Simulation summary

Calculations on trigonal Ca1 Ir2 P2 [P3₂21] with DFT-r2SCAN yield a net spin moment of 0.0 μ_B/atom.

With DFT-HSE06, we obtain for rhombohedral Ag1 Bi1 O2 [R3̄m] a calculated band gap of 1.8 eV.

Calculations on rhombohedral Cu1 F2 Li1 [R3̄m] with r²SCAN+rVV10 yield a volume per atom of 10 Å³/atom.

With DFT-PBEsol, we obtain for orthorhombic Ag1 Na5 Te3 [Imm2] a volume per atom of 30 Å³/atom.

Calculations on tetragonal Ce1 N1 Sb1 [P4/nmm] with phonons alone in r²SCAN, at 300 K yield an electron MFP at 300 K from r²SCAN of 10.4 nm.

With linear response in PBEsol, we obtain for CrB-type NbB [Cmcm] a λ of 0.23.

With r²SCAN+D4, we obtain for epsilon-MoO₃ an area-normalized exfoliation energy of 20.5 meV Å⁻².

Calculations on cubic Ca2 Li1 Pt1 [Fm3̄m] with DFT-r2SCAN yield a width of the hyperbolic energy window of 0.00 eV, a CIELAB chroma of 38, a L* colour parameter of 84, a red–green coordinate a* of -9, a CIELAB yellow-blue coordinate b* of 37 and a minimum plasma frequency over polarization directions of 4.06 eV.